Calculated properties

When FePtPdNi5 in P4/mmm is calculated with GGA-PBEsol, the lattice parameter along the a axis is 3.672 Å, the c is 6.953 Å, the mass per unit volume is 11.53 g/cm^3 and the mean nearest-neighbour distance is 2.481 Å.
When Mg2Pb3S3Se2 in Imm2 (at a pressure of 2 GPa) is calculated with HSE, the lattice parameter along the a axis is 3.979 Å, the b-axis length is 5.788 Å, the c is 20.41 Å, the mass per unit volume is 6.532 g/cm^3, the mean nearest-neighbour distance is 2.731 Å and the shortest center-to-vertex distance in the Se coordination polyhedron is 2.835 Å.
We ran r²SCAN on MoRh6Sn in P4/mmm (+1% biaxial strain in the (001) plane) and found that its lattice parameter along the a axis is 3.913 Å, its c is 7.712 Å, its mass per unit volume is 11.70 g/cm^3, its mean nearest-neighbour distance is 2.699 Å, its shortest center-to-vertex distance in the Mo coordination polyhedron is 2.677 Å and its distance from molybdenum to the furthest atom in its first coordination sphere is 2.767 Å.
When CoNiV2Sb4 in P-3m1 (+1.5% equibiaxial strain in (0001)) is calculated with r²SCAN, the lattice parameter along the a axis is 3.810 Å, the c is 11.76 Å, the mass per unit volume is 7.940 g/cm^3, the mean nearest-neighbour distance is 2.600 Å, the shortest center-to-vertex distance in the Ni coordination polyhedron is 2.582 Å and the distance from nickel to the furthest atom in its first coordination sphere is 2.582 Å.
In the lab, unstrained HgSe (tiemannite, F-43m) shows a density of 8.2 g/cm³. When HgSe in P3221 (+1.6% [1-100] uniaxial strain) is calculated with HSE, the lattice parameter along the a axis is 4.576 Å, the c is 9.914 Å, the mass per unit volume is 7.825 g/cm^3, the mean nearest-neighbour distance is 2.491 Å, the shortest center-to-vertex distance in the Hg coordination polyhedron is 2.489 Å and the distance from mercury to the furthest atom in its first coordination sphere is 2.494 Å.
When ordered Hf0.5Ti0.5NbO4 in P2/m is calculated with r²SCAN, the lattice parameter along the a axis is 4.770 Å, the b-axis length is 3.091 Å, the c is 9.533 Å, the mass per unit volume is 6.383 g/cm^3, the mean nearest-neighbour distance is 2.019 Å and the cell angle beta (conventional cell) is 90.88 degrees.
We ran r²SCAN on Sr2FeZnO6 in Fm-3m (at a pressure of 3 GPa) and found that its lattice parameter along the a axis is 7.701 Å, its mass per unit volume is 5.708 g/cm^3, its mean nearest-neighbour distance is 2.034 Å, its shortest center-to-vertex distance in the Zn coordination polyhedron is 2.010 Å, its distance from zinc to the furthest atom in its first coordination sphere is 2.010 Å and its dilatation ΔV/V is -1.974 %.
We ran r²SCAN on ordered Ta0.8Nb0.2Mo in P4/mmm and found that its lattice parameter along the a axis is 3.221 Å, its c is 16.08 Å, its mass per unit volume is 12.90 g/cm^3 and its mean nearest-neighbour distance is 2.787 Å.